First-principles data

| Formula | Space group | System | Theory | Remark | Result |
|---|---|---|---|---|---|
| Fr2Si4O9 | P63/m | - | r²SCAN | - | mass density 5.70 g cm⁻³; ΔE vs. competing phases 43 meV/atom |
| Zn2Be3Si5N10 | Pc | (100) surface | r²SCAN | may be polar | specific surface energy 2.90 J m-2 |
| (100) AlCuSi2As4 surface | I-4 | - | r²SCAN | - | specific surface energy 0.92 J m-2 |
| NbAg3S4 | P-43m | - | HSE06 | - | theoretical direct gap E_g^dir 2.89 eV; theoretical SOC-corrected band gap 2.52 eV |
| HgBe2Te3 | Cc | - | r2SCAN+rVV10 | - | E_f -0.34 eV/atom |
| Cu3GaAl8O15 | Cm | - | r²SCAN | - | E_f -2.70 eV/atom |
| PbBi14TcAs8S12 | Cm | - | r2SCAN+rVV10 | - | modulus of rigidity 25 GPa; Young's modulus 63 GPa |
| (010) Mg3Te2Se surface | Cmc21 | - | r2SCAN+rVV10 | - | specific surface energy 0.48 J m-2 |